Simulation summary

Within r2SCAN-D4//ωB97X-D3(BJ), the gas-phase dissociative ionization e⁻ + PCl2(NHMe) → PCl2 + NHMe⁺ (rearranged) + 2 e⁻ (remark: not checked against measurements) is found to have a thermochemical threshold at 0 K of 9.22 eV.
H atom transfer from adsorbed SiHCl3 to the Si-terminated (112) surface of tetragonal MoSi2, leaving SiCl3* was studied in harmonic transition-state theory on rev-vdW-DF2 (remark: this method missed its lab check on barriers), where its log10 of the forward rate constant in s⁻¹ at 200 °C equals 7.3, its log10 of the forward rate constant in s⁻¹ at 300 °C equals 8.1, its log10 of the forward rate constant in s⁻¹ at 400 °C equals 8.7, its log10 of the site-normalized backward rate constant in s⁻¹ at unit coverages, 300 °C equals -2.2 and its log10 of the reactive uptake coefficient per gas-surface collision at T = 300 °C equals -4.7.
An O atom (bonded to 1 In, 1 Ga and 2 Zn at 1.93 to 2.17 Å) in amorphous InGaZnO4 of low density (4.75 g/cm³) (defect-free, quenched sample 7) was studied in r2SCAN (remark: such values missed their lab check; a learned potential made the glass), where its electric quadrupole coupling constant C_Q of the O-17 nucleus equals 2.63 MHz and its ηQ equals 0.59.
tetragonal (P42/nmc) ZrO2 with Si on 6.25% of the cation sites (clamped to the polar phase's (001) plane at +1% biaxial strain, in its own lowest orientation, one quasi-random Zr30Si2O64 cell) was studied in LDA (remark: the same calculation in r2SCAN+rVV10 missed its lab check; the tetragonal cell is distorted, and is tetragonal only on average), where its total energy minus that of the monoclinic film equals -2.8 meV per formula unit.
Within RPBE//rev-vdW-DF2, an adlayer of dmbd on Al-terminated RuAl(100) (1.61 nm² cell, dmbd: 2,3-dimethylbutadiene) (remark: not checked against measurements; at best metastable in rev-vdW-DF2; a forced packing, past saturation) is found to have a mean adsorption energy per adsorbate at 5.0 per nm² (negative values mean binding) of 2.38 eV.
Within RPBE ΔSCF on r2SCAN+rVV10 geometries, a C atom (bonded to 3 H and Si; one of 3 alike) of intact adsorbed SiMe3(NMe2) on bare (010) surface of NiSi (space group Pnma, b < a and b < c) (coverage 0.89 per nm²) (remark: not checked against measurements; the thin slab distorts; the surface is metastable, as it has a lower form) is found to have a C 1s core-electron binding energy shift (ΔCEBE) from C with 3 H and one Si as bonded neighbours in an isolated DMATMS molecule, adsorbate-free work function added of -0.56 eV.
A surface Hf atom (bonded to 4 F and 4 O; 2.2 Å below the adsorbate-free surface's top heavy atom; one of 2 alike) beside reacted HfI4 (split into HfI3 (on F) and I (on Hf)) on HfO2(-111) (monoclinic, fluorinated, F coverage 18.3 nm⁻²) (coverage 0.76 per nm²) was studied in r2SCAN ΔSCF on r2SCAN+rVV10 geometries (remark: its lab check passed, but had no case like this; the surface is metastable, as it has a lower form; other products may be lower; less sure for a transition metal in a compound), where its Hf 4f7/2 CLS in the initial-state approximation, relative to the substrate peak equals 0.65 eV.
A substitutional carbon dopant (C_Te) in t-tellurium was studied in DD-RSH-CAM (remark: an unsure finite-size correction; a charge may not be stable; this method missed its lab check on levels), where its zero-phonon line for hole capture in charge state -2 equals 0.23 eV.